Computed values

We ran r²SCAN on the (221) surface of Mn2CoAl (P42/mnm) and found that its surface energy is 1.87 J/m².